DFT results

When orthorhombic TaAl2 (Pnma) is calculated with DFT-HSE06, the density of states within about 0.4 eV of the Fermi energy is 0.302 states/eV per atom.
When orthorhombic WVS4 (Cmm2) is calculated with r²SCAN+rVV10, the density of states within about 0.4 eV of the Fermi energy is 0.436 states/eV per atom.
We ran r²SCAN-L on tetragonal YCoFeSi2 (I-4m2) and found that its density of states within about 0.4 eV of the Fermi energy is 0.539 states/eV per atom.
We ran DFT-r2SCAN on rhombohedral V2Ru3Ir3 (R-3m) ((2+2) SL) and found that its density of states within about 0.4 eV of the Fermi energy is 0.781 states/eV per atom.
We ran LDA+SOC on tetragonal Hf2Zr2CN2 (I-4m2) ((1+1) SL) and found that its density of states within about 0.4 eV of the Fermi energy is 0.522 states/eV per atom.
When MoSi2-type Au2Al is calculated with DFT-PBEsol, the density of states within about 0.4 eV of the Fermi energy is 0.238 states/eV per atom, the isotropic shear modulus μ (Hill approximation) is 31.13 GPa, the Young's modulus (Voigt–Reuss–Hill average) is 87.50 GPa, the elastic stiffness c11 is 165.6 GPa, the elastic stiffness c12 is 140.9 GPa and the elastic stiffness c13 is 143.0 GPa.
We ran mBEEF on VIr2Si3 (R3m) and found that its density of states within about 0.4 eV of the Fermi energy is 0.389 states/eV per atom.
When Ta3Ni2 (I4/mmm) is calculated with DFT-HSE06, the density of states within about 0.4 eV of the Fermi energy is 0.574 states/eV per atom.